- Hf3Lu2 [Cmcm, No. 63]: r²SCAN phonon-limited resistivity at 300 K along the best direction in r2SCAN 82.44 μΩ cm, ratio of the highest to the lowest resistivity by direction in r2SCAN 1.15, phonon-limited resistivity at 77 K by Ziman's formula in r2SCAN 18.42 μΩ cm, rise of the phonon-limited resistivity with temperature at 300 K in r2SCAN 0.344 % per K, Drude lifetime of the electrons at 300 K in r2SCAN 8.5 fs, plasma energy in r2SCAN 2.55 eV
- AlNZr2 MAX phase: r²SCAN phonon-limited resistivity at 300 K along the best direction in r2SCAN 22.32 μΩ cm, ratio of the highest to the lowest resistivity by direction in r2SCAN 1.33, phonon-limited resistivity at 77 K by Ziman's formula in r2SCAN 2.66 μΩ cm, rise of the phonon-limited resistivity with temperature at 300 K in r2SCAN 0.401 % per K, Drude lifetime of the electrons at 300 K in r2SCAN 12.1 fs, plasma energy in r2SCAN 4.08 eV
- Cu3NiTi3W2 [I4mm, No. 107]: r²SCAN phonon-limited resistivity at 300 K along the best direction in r2SCAN 16.54 μΩ cm, ratio of the highest to the lowest resistivity by direction in r2SCAN 4.35, phonon-limited resistivity at 77 K by Ziman's formula in r2SCAN 3.14 μΩ cm, rise of the phonon-limited resistivity with temperature at 300 K in r2SCAN 0.372 % per K, Drude lifetime of the electrons at 300 K in r2SCAN 16.5 fs, plasma energy in r2SCAN 3.65 eV